Computed values

crystal  space group  system  method  surface energy per unit area [J/m2]
HgCdBeTe$_{3}$ (010)  Cm, no. 8  6.5 Å slab  PET-MAD-S 1.6 (machine-learned potential)  0.27